DFT results

crystal	case	functional	remark	ΔE_tot w.r.t. the rutile-type phase [meV per formula unit]
anatase TiO2 with 1 La for Ti and 1 Cl for O in 8 formula units	lowest arrangement found, stress-free	HSE06 on r²SCAN+rVV10 geometries	the same calculation in r2SCAN+rVV10 missed its lab check; the anatase cell is partly reconstructed; these methods wrongly put other TiO2 phases below rutile	41.4